Calculations on the (121) surface of CaMg2Zn12GeF32 in C2 with r²SCAN+rVV10 yield a surface energy of 0.71 J m⁻².
Calculations on the (100) surface plane of barium gold silicide BaAuSi in P2_13 with r²SCAN yield a surface energy of 0.78 J m⁻².
With GGA-PBEsol, we obtain for Zr5CN4(01-18) surface in R-3m a surface energy of 2.07 J m⁻².
With r²SCAN, we obtain for intermetallic Nd2CuGa3(20-21) surface in P6/mmm a surface energy of 1.07 J m⁻².
With r²SCAN, we obtain for the (0001) surface of Sc3Ta2InB8Sb in P3m1 a surface energy of 0.26 J m⁻².
With r²SCAN, we obtain for the (001) surface of HfTaP2 in Pmmn a surface energy of 1.20 J m⁻².
With r²SCAN+rVV10, we obtain for intermetallic BaPtBi(310) surface in F-43m (remark: perhaps lowered by a distortion) a surface energy of 0.35 J m⁻².
Calculations on the (11-20) surface plane of vanadium manganese cobalt silicide VMnCo3Si in R3m with r²SCAN yield a surface energy of 2.26 J m⁻².
With r²SCAN, we obtain for the (001) surface plane of calcium lanthanum nitride CaLaN3 in P4/nmm a surface energy of 0.47 J m⁻².
With r²SCAN, we obtain for Mg23Sb2Se15S8(1-10) surface in P1 a surface energy of 0.49 J m⁻².
Calculations on intermetallic Ba3Pt7Au8(112) surface in Cmmm with r²SCAN yield a surface energy of 1.21 J m⁻².
With r²SCAN+rVV10, we obtain for MoAs2Te2(0001) surface in P3m1 a surface energy of 0.15 J m⁻².
With r²SCAN+U+rVV10, we obtain for the (001) surface plane of sodium nickel aluminum oxide NaNi2AlO6 in Cc (without spin polarization) a surface energy of 0.60 J m⁻².
Calculations on the (102) surface of Co2Pd in I4/mmm with r²SCAN yield a surface energy of 2.00 J m⁻².
Calculations on the (11-23) surface plane of actinium tungsten nitride AcWN3 in R3c with r²SCAN (remark: may be polar) yield a surface energy of 1.61 J m⁻².
Calculations on BaGeN2(010) surface in Cmce with r²SCAN yield a surface energy of 0.58 J m⁻².
Calculations on BiCu2SbS4(01-13) surface in P3m1 with r²SCAN+D4 yield a surface energy of 0.43 J m⁻².
With r²SCAN+rVV10, we obtain for YSc2Ge6SbTe12(111) surface in C2/m a surface energy of 0.47 J m⁻².
Calculations on the (001) surface plane of cesium platinum germanide Cs2PtGe2 in P-1 with r²SCAN+rVV10 (remark: perhaps lowered by a distortion) yield a surface energy of 0.32 J m⁻².
With r²SCAN, we obtain for intermetallic Fe13Pt3(001) surface in Amm2 a surface energy of 2.21 J m⁻².
Calculations on Bi4GeTe4(0001) surface in P-3m1 with r²SCAN+D4 yield a surface energy of 0.17 J m⁻².
With r²SCAN, we obtain for the (101) surface of RuTeS in Pbca a surface energy of 1.03 J m⁻².
With r²SCAN, we obtain for the (100) surface plane of tungsten silicide WSi in Pnma a surface energy of 2.57 J m⁻².
With r²SCAN, we obtain for intermetallic LaPd2Pb(111) surface in Fm-3m (remark: perhaps lowered by a distortion) a surface energy of 0.79 J m⁻².